Calculated properties

Within r²SCAN+rVV10, the (10-14) surface of Ba6Y2CoTa3O18 (R-3) (no spin) is found to have a VBM depth below vacuum of 3.86 eV.
monoclinic RbKCa2W2Re2O16 (No. 3) was studied in DFT (r2SCAN), where its cell volume per atom equals 14.8 Å³ per atom.
Within DFT (r2SCAN), tetragonal KTlPb (No. 129) is found to have a density of 6.83 g/cm3, an energy relative to competing phases of 22 meV atom⁻¹, a cohesive energy of 2.14 eV atom⁻¹ and a N(E_F) of 0.27 per eV per atom.
Within Ziman's formula (on r²SCAN's electron-phonon coupling, with PBEsol's spin-orbit correction), trigonal Pt7Te2Se6 (No. 164) (spin-orbit: if heavy) is found to have a (1/ρ)(dρ/dT) of the phonon-limited resistivity at 300 K in r2SCAN with any SOC correction of 0.353 % per K.
Zr2TiN (Immm) was studied in DFT (r2SCAN), where its bulk elastic modulus equals 148 GPa.
triclinic AgAuInGaTe3Se (No. 1) was studied in DFT (r2SCAN), where its energy relative to competing phases equals 47 meV atom⁻¹.
Within r²SCAN+rVV10, tetragonal Cs2NiSe16 (No. 133) is found to have a κ_L along a at 300 K (BTE, r2SCAN) of 0.29 W m⁻¹ K⁻¹, a κ_lat,b (300 K, BTE, r2SCAN) of 0.29 W m⁻¹ K⁻¹, a c-axis lattice thermal conductivity at 300 K from the Boltzmann transport equation with r2SCAN of 0.18 W m⁻¹ K⁻¹, a κ-weighted median phonon MFP (r2SCAN, BTE, 300 K) of 3.3 nm, an average LTC at 300 K excluding isotope scattering, from r2SCAN Boltzmann transport calculations of 0.26 W m⁻¹ K⁻¹ and a 4ph scattering rate Γ_4ph normalised by the total rate for heat-carrying modes at 300 K (BTE with r2SCAN force constants) of 20.5 %.
Within hybrid DFT (HSE06), trigonal BaZr2CoNiBiSb2 (No. 156) is found to have a calculated minimum direct energy gap of 0.83 eV.
orthorhombic Mg2Rh2B (No. 71) was studied in DFT (r2SCAN), where its heat of formation equals -0.58 eV atom⁻¹.
orthorhombic BeZnP4 (No. 19) was studied in r²SCANh, where its total magnetic moment per atom equals 0.00 Bohr magnetons per atom.
AgMg2InSe4 (Cm) was studied in r²SCAN+rVV10, where its LTC in the direction of easiest heat flow at 300 K from the phonon Boltzmann equation at the r2SCAN level equals 1.50 W m⁻¹ K⁻¹.
Within phonons alone in r²SCAN, at 300 K, cubic MgZr3P4 (No. 221) (spin-orbit: if heavy) is found to have a ρ_ph(300 K) from r2SCAN with any SOC correction of 29.91 μΩ·cm and a r2SCAN electron mean free path at 300 K, including any spin-orbit correction of 5.8 nm.